DFT results

Formula  System  Theory  Remark  Energy of the final state with respect to the neutral passivated site alone and a free H2S molecule [eV]
Si dangling bond back-bonded to three O atoms near the interface of SiO2 on Si0.75Ge0.25(001) strained to Si  3.6 Å into the amorphous SiO2 from interface 2, total charge 0, reaction: Si-H + H2S → Si-SH + H2  HSE06  one path at one site in one model; the products have a lower arrangement; not checked against measurements  0.13